Simulation summary

compound  symmetry  method  mean bond length at the W site for 12-fold coordination [angstrom]
WMoTa2Ti4Si8  Amm2  r2SCAN  2.765